Calculations on Ba3Ac2UAs6 [C2/m] with r2SCAN+rVV10 yield a mh* (11° from a) of 1.1 m₀, a b-axis hole mass mh,b of 2.1 m₀ and a hole effective mass at 11° from the normal to the ab plane of 2.1 m₀.